First-principles data

* ordered Cs$_{0.5}$Li$_{0.5}$Br (space group P4/nmm): DFT-r2SCAN atomic volume 34 Å3/atom
* WMo2 (space group I4/mmm): EAM (force field) atomic volume 16 Å3/atom
* GaAlS$_{3}$ (space group C2/m): DFT-PBE atomic volume 20 Å3/atom
* InSn$_{4}$ (space group Ccce): DFT (LDA) atomic volume 27 Å3/atom